{"compound": "Ti4N4Cl3Br", "space_group": "Fmm2", "method": "PET-OMat-S+D3(BJ) (machine-learned potential)", "frequency of the lowest Γ-point optical mode (negative values denote imaginary frequencies) [cm^-1]": 73.24}
{"compound": "BiSb3Te6", "space_group": "Pm", "method": "MACE-MPA-0+D3(BJ) (machine-learned potential)", "frequency of the lowest Γ-point optical mode (negative values denote imaginary frequencies) [cm^-1]": 46.19}
{"compound": "ZrTiSi2", "space_group": "Pmc21", "method": "PET-MAD-S 1.6 (machine-learned potential)", "frequency of the lowest Γ-point optical mode (negative values denote imaginary frequencies) [cm^-1]": 144.2}
{"compound": "Pb2SSe", "space_group": "C2/m", "method": "DFT (LDA)", "frequency of the lowest Γ-point optical mode (negative values denote imaginary frequencies) [cm^-1]": 40.84}
{"compound": "Si3GeSn2", "space_group": "I-4m2", "method": "PET-MAD-S 1.6 (machine-learned potential)", "frequency of the lowest Γ-point optical mode (negative values denote imaginary frequencies) [cm^-1]": 71.91}
{"compound": "BaAg2TiS4", "space_group": "I222", "method": "PET-OMat-S (machine-learned potential)", "frequency of the lowest Γ-point optical mode (negative values denote imaginary frequencies) [cm^-1]": 36.14}
{"compound": "SnSi2Ge3", "space_group": "P3m1", "method": "MACE-MPA-0 (machine-learned potential)", "frequency of the lowest Γ-point optical mode (negative values denote imaginary frequencies) [cm^-1]": 57.52}
{"compound": "HfTiB2", "space_group": "Pmn21", "method": "PET-OMat-S (machine-learned potential)", "frequency of the lowest Γ-point optical mode (negative values denote imaginary frequencies) [cm^-1]": 138.8}